monoclinic K2Li2Se4Sn in C2/m by DFT-PBEsol -> volume 24.3 Å³/atom